With r2SCAN+rVV10, we obtain for Ba2Po3 (P-1) a mean Ba Bader volume of 30.5 Å^3 and a mean Po Bader volume of 52.3 Å^3.

Calculations on barium strontium tin sulfide (BaSr₂SnS₄) (No. 74) with r2SCAN+rVV10 yield an electron density-of-states effective mass of 0.56 m₀, a conduction band effective density of states Nc at 300 K of 1.1e+19 per cm³, a spacing of the two lowest CBs of 0.06 eV, a hole mass of 1.1 m₀, a density of states effective mass of holes of 2.1 m₀ and an effective density of states in the valence band at 300 K of 7.6e+19 per cm³.

With DFT (r2SCAN), we obtain for calcium silver phosphide (CaAg₄P₂) (No. 166) an optical reflectivity R at 450 nm of 42 %, an optical reflectivity R at 550 nm of 48 %, an optical reflectivity R at 633 nm of 49 % and an optical reflectivity R at 650 nm of 49 %.

Calculations on C₈H₁₂Cu₂O₈P₂ (No. 14) with r2SCAN+rVV10 yield a second-order elastic constant C44 of 12.1 GPa, a second-order elastic constant C55 of 22.7 GPa, a second-order elastic constant C66 of 7.0 GPa, a second-order elastic constant C15 of -24.9 GPa, a second-order elastic constant C25 of 0.2 GPa and a second-order elastic constant C35 of 2.7 GPa.

With DFT (r2SCAN), we obtain for the Hf-Ta-Ru compound HfTa₂Ru (No. 71) (remark: metallic, and in good metals electrons carry most of the heat) a K/G of 2.06, a longitudinal elastic wave velocity (vl) of 4.70 km s⁻¹, a transverse speed of sound of 2.55 km s⁻¹, an average speed of sound of 2.85 km s⁻¹, a ΘD of 327 K and a glass limit of κ_lat of 0.81 W/mK.

With r2SCAN+U, we obtain for bastnaesite CeCO₃F a n(Ce 5d) per atom summed over filled states of 1.0, a barycentre of the filled part of the Ce 5d band referenced to the valence band edge Ev of -6.05 eV, a n(Ce 4f) per atom summed over filled states of 1.2, a barycentre of the filled part of the Ce 4f band referenced to the valence band edge Ev of -0.23 eV, a n(C 2p) per atom summed over filled states of 1.3 and a barycentre of the filled part of the C 2p band referenced to the valence band edge Ev of -7.95 eV.

Calculations on yttrium palladium germanide (YPd₄Ge) (No. 51) with DFT (r2SCAN) yield a (ρλ)_max (worst transport axis) of 44.7 ×10⁻¹⁶ Ω m².

With DFT (r2SCAN), we obtain for magnesium platinum germanide (Mg₃Pt₂Ge₃) (No. 63) a DOS at EF with SOC of 0.28 per eV per atom.

With r2SCAN+rVV10, we obtain for C2H6N3O4PS (Cc) a n(O 2p) per atom summed over filled states of 5.0, a barycentre of the filled part of the O 2p band referenced to the valence band edge Ev of -3.20 eV, a n(N 2p) per atom summed over filled states of 3.6, a barycentre of the filled part of the N 2p band referenced to the valence band edge Ev of -5.31 eV, a n(S 3p) per atom summed over filled states of 3.8 and a barycentre of the filled part of the S 3p band referenced to the valence band edge Ev of -3.50 eV.

Calculations on yttrium nickel arsenide (YNi₂As₂) (No. 129) with DFT (r2SCAN) yield an unscreened Drude plasma frequency ħω_p of 3.98 eV, a lowest of the three principal unscreened plasma energies of 3.23 eV, a lowest plasmon excitation energy of 17.99 eV, an opaque-surface solar absorptance α_sol of 44 %, a visible transmittance T_vis at a film thickness of 10 nm of 26 % and a spectral width of the hyperbolic regime of 0.00 eV.

Calculations on BaMn2F6 (P-31m) with r2SCAN+U yield a bulk elastic modulus of 59 GPa.

With DFT (r2SCAN), we obtain for LaIn (Cmcm) a lanthanum electric field gradient (Vzz) of -11.0 ×10²¹ V/m², an EFG asymmetry parameter η at the La site of 0.48, a La NQCC (absolute value) of 55.0 MHz and a highest La NQR frequency of 11.5 MHz.